Simulation summary

rhombohedral Sb$_{8}$Se$_{3}$ [R$\bar{3}$m, no. 166] / r2SCAN+rVV10 / net magnetic moment: 0.0 μB per atom
rhombohedral Ni$_{6}$ScGe$_{4}$ [R$\bar{3}$m, no. 166] / r²SCAN (remark: the magnetic order is undecided) / net magnetic moment: 0.1 μB per atom
orthorhombic Ga$_{3}$Fe$_{3}$Tc$_{2}$ [Immm, no. 71] / r²SCAN / net magnetic moment: 0.0 μB per atom
rhombohedral Mg$_{2}$SeS [R3m, no. 160] / r²SCAN / net magnetic moment: 0.0 μB per atom
monoclinic ZnLi$_{4}$TeO$_{6}$ [C2, no. 5] / r²SCAN / net magnetic moment: 0.0 μB per atom
Sr2Au6Ge3 [R-3c] / r²SCAN / net magnetic moment: 0.0 μB per atom
triclinic Sn$_{2}$La$_{2}$O$_{7}$ [P$\bar{1}$, no. 2] / r²SCAN / net magnetic moment: 0.0 μB per atom
tetragonal Al$_{8}$Mn$_{4}$Sc [I4/mmm, no. 139] / r²SCAN / net magnetic moment: 0.0 μB per atom
rhombohedral Ti$_{12}$Zr$_{6}$O [R$\bar{3}$m, no. 166] / r²SCAN / net magnetic moment: 0.0 μB per atom
orthorhombic Sr$_{2}$GeSe$_{2}$S$_{2}$ [Ama2, no. 40] / r²SCAN / net magnetic moment: 0.0 μB per atom
tetragonal Ir$_{2}$Zr$_{2}$Ca [I4/mmm, no. 139] / r²SCAN / net magnetic moment: 0.0 μB per atom
orthorhombic Nb$_{2}$ZrC$_{2}$ [Immm, no. 71] / r²SCAN / net magnetic moment: 0.0 μB per atom
tetragonal Ga$_{2}$Ni$_{2}$Y [P4/nmm, no. 129] / r2SCAN+rVV10 (remark: the magnetic order is undecided) / net magnetic moment: 0.0 μB per atom
orthorhombic TaMg$_{2}$N$_{3}$ [Cmc2$_{1}$, no. 36] / r2SCAN+rVV10 / net magnetic moment: 0.0 μB per atom
tetragonal CdBeGe$_{2}$P$_{4}$ [I$\bar{4}$, no. 82] / HSE06 / net magnetic moment: 0.0 μB per atom
monoclinic Zn$_{2}$Ba$_{2}$As$_{3}$ [C2/m, no. 12] / r²SCAN / net magnetic moment: 0.0 μB per atom
Ag2MgGeO4 [Pc] / r2SCAN+rVV10 / net magnetic moment: 0.0 μB per atom
monoclinic BiSnPt$_{2}$Ba [P2$_{1}$/m, no. 11] / r²SCAN / net magnetic moment: 0.0 μB per atom
tetragonal Ta$_{2}$Bi$_{2}$CaO$_{9}$ [I4/mmm, no. 139] / HSE06 / net magnetic moment: 0.0 μB per atom
monoclinic CoLi$_{4}$TeO$_{6}$ [C2, no. 5] / r²SCAN (remark: the magnetic order is undecided) / net magnetic moment: 0.2 μB per atom
hexagonal Be$_{2}$Ru [P6$_{3}$/mmc, no. 194] / r²SCAN (remark: the magnetic order is undecided) / net magnetic moment: 0.1 μB per atom
triclinic AlBaSi$_{5}$O$_{2}$N$_{7}$ [P1, no. 1] / HSE06 / net magnetic moment: 0.0 μB per atom
rhombohedral Sr$_{2}$F$_{5}$ [R3m, no. 160] / r²SCAN (remark: the magnetic order is undecided) / net magnetic moment: 0.1 μB per atom
orthorhombic Y$_{2}$B$_{3}$C$_{2}$ [Cmmm, no. 65] / optB86b-vdW / net magnetic moment: 0.0 μB per atom
tetragonal VMg$_{4}$O$_{5}$ [I4/m, no. 87] / r²SCAN / net magnetic moment: 0.0 μB per atom
monoclinic FeTi$_{2}$Si$_{2}$ [C2/m, no. 12] / r²SCAN / net magnetic moment: 0.0 μB per atom
clinohedrite (CaZnSiO$_{4}$·H$_{2}$O) / r²SCAN / net magnetic moment: 0.0 μB per atom
orthorhombic Cu$_{3}$Sr$_{2}$O$_{5}$ [Cmmm, no. 65] / r2SCAN+U / net magnetic moment: 0.0 μB per atom
rhombohedral TaBSe [R$\bar{3}$m, no. 166] / r2SCAN+rVV10 / net magnetic moment: 0.0 μB per atom
orthorhombic Gd$_{2}$BaSe$_{4}$ [Pnma, no. 62] / r²SCAN (remark: the magnetic order is undecided) / net magnetic moment: 0.0 μB per atom
monoclinic Al$_{2}$SrO$_{4}$ [C2, no. 5] / r2SCAN+rVV10 / net magnetic moment: 0.0 μB per atom
monoclinic SnHgAg$_{2}$Se$_{2}$S$_{2}$ [C2, no. 5] / r²SCAN / net magnetic moment: 0.0 μB per atom